Calculated properties

According to harmonic transition-state theory on optB88-vdW//rev-vdW-DF2, the reaction Pt(CH3)(Cp)* → Pt(Cp)* + CH3* on Pt(111) (remark: the same calculation in rev-vdW-DF2 missed its lab check on barriers; an adsorbate's ring lies on the surface, and has nearly left its metal) has a log10 k_fwd (s⁻¹) at 200 °C of 6.4, a log10 k_fwd (s⁻¹) at 300 °C of 7.5 and a log10 k_fwd (s⁻¹) at 400 °C of 8.3. At the ωB97M-V//ωB97X-D3(BJ) level, the reactant complex of the gas-phase protolysis YCp3 + CH3OH → Y(CH3O)Cp2 + CpH (spin singlet) (remark: not checked against measurements) shows an enthalpy minus the summed enthalpies of the isolated reactants, all at 298 K of -63.6 kJ mol⁻¹.